DFT results

Within r2SCAN, 4H-SiC (P6₃mc, no. 186) (+3% strain along [0001], no Poisson relaxation) is found to have a hole effective mass (harmonic mean over directions) of 0.656 m_e, an E_strain of 15.87 meV per atom and a σ (uniaxial, tension positive) of 16.00 GPa. In the lab, unstrained SiC (4H, P63mc) shows a hole mass of 1 m_e (density-of-states).

Within LDA, InMn2AlSn2 (P4mm) (spins ferromagnetic) is found to have a formation energy from the elements of 0.1 eV/atom.

Within PBEsol, intermetallic IrRhPt₆ (P6̄m2, no. 187) is found to have a cell volume per atom of 15 A^3/atom.

the cesium barium bromide CsBaBr₃ (Pnma, no. 62) (in the CsPbBr₃ lattice) was studied in r2SCAN, where its average nearest-neighbour interatomic distance equals 3.220 Å and its average Ba-site bond length (6 nearest neighbors) equals 3.176 Å.